Calculated properties

Li3NbS4 in P-43m by BLYP → incompressibility 10 GPa
TaNbN₂ in P3m1 by PET-OMAD-S (machine-learned potential) → incompressibility 250 GPa